Computed values

With HSE06, we obtain for triclinic SrCaNi(PO4)2 (P-1) a calculated bandgap of 4.97 eV.
With r²SCAN+U+rVV10, we obtain for V3Si2O5(OH)4 (P31m) a calculated bandgap of 0.82 eV.
With HSE06, we obtain for Cu6CoF12 (P-1) a calculated bandgap of 0.00 eV.
With HSE06, we obtain for monoclinic MnGa2I8 (C2/m) a calculated bandgap of 2.74 eV.
With r2SCAN, we obtain for cubic Sc6Co7Al16 (Fm-3m) a calculated bandgap of 0.00 eV.
With HSE06, we obtain for Fr6I2Br3 (C2/m) a calculated bandgap of 0.00 eV.
With HSE06, we obtain for orthorhombic ordered In1.5Ga0.5Bi (Pmc2_1) a calculated bandgap of 0.00 eV.
Calculations on monoclinic FrRh5S8 (C2/m) with HSE06 yield a calculated bandgap of 1.37 eV.